Q: What does r²SCAN give for Ir5Ti (space group #65)?
A: The resistivity × MFP, worst axis is 12.7 ×10⁻¹⁶ Ω m².

Task: estimate the r²SCAN result for CuMn2Pt5 (space group #139).
Answer: resistivity × MFP, worst axis 14.3 ×10⁻¹⁶ Ω m² and degree of spin polarization of the current 32 %

Q: What does r²SCAN give for Y5GeSe4 (space group I4/m)?
A: The resistivity × MFP, worst axis is 17.8 ×10⁻¹⁶ Ω m².

Task: estimate the r²SCAN+U result for Sr3Mn2ScO9 (space group P-3m1).
Answer: resistivity × MFP, worst axis 56.0 ×10⁻¹⁶ Ω m² and degree of spin polarization of the current -100 %

Task: estimate the r²SCAN result for Al7Ca3Zn2 (space group #166).
Answer: resistivity × MFP, worst axis 22.1 ×10⁻¹⁶ Ω m²

Task: estimate the r²SCAN result for Ag3Se2 (space group #12).
Answer: resistivity × MFP, worst axis 23.7 ×10⁻¹⁶ Ω m²

Q: What does r²SCAN give for NiRh3 (space group #123)?
A: The resistivity × MFP, worst axis is 9.39 ×10⁻¹⁶ Ω m².

Q: What does r²SCAN give for In2ScZr5 (space group #55)?
A: The resistivity × MFP, worst axis is 22.4 ×10⁻¹⁶ Ω m².